Calculated properties

According to ωB97M-V//r2SCAN+rVV10, the reaction Hf(acac)4* → Hf vacancy + Hf(acac)4(g) at a top Hf atom (originally bonded to 6 F; already out on the surface, 6.3 Å from its lattice site) on F-terminated m-HfO2(-111) (18.3 F nm⁻²) (after surface restructuring, in a cell of 1.31 nm²) (remark: not checked against measurements; a state may be metastable; crowded by its periodic images; the surface has many rebuilt forms, and lower ones may exist; the surface is metastable, as it has a lower form) has an etch product desorption energy of 3.91 eV.